First-principles data

AgB3O5 [Pna21], (100) surface, ending in O over O and B / r²SCAN / height of occupied surface states above the valence-band maximum (VBM) 0.66 eV / average surface stress (fxx + fyy)/2 (positive in tension) 0.3 N/m
ordered Ba0.5Ca0.5O (001) [Pnma, no. 62], top layer O, then Ca / r²SCAN / height of occupied surface states above the valence-band maximum (VBM) 0.10 eV / offset of the empty surface band minimum below the bulk CBM 0.14 eV / average surface stress (fxx + fyy)/2 (positive in tension) -1.8 N/m
FeCr2Se4 (001) [C2/m, no. 12], top layer Se, then Cr / r²SCAN / height of occupied surface states above the valence-band maximum (VBM) 0.13 eV / average surface stress (fxx + fyy)/2 (positive in tension) 1.0 N/m
BaMgBiF [P4/nmm], (101) surface, ending in Ba over MgF / r²SCAN+rVV10 / height of occupied surface states above the valence-band maximum (VBM) 0.19 eV / average surface stress (fxx + fyy)/2 (positive in tension) 0.1 N/m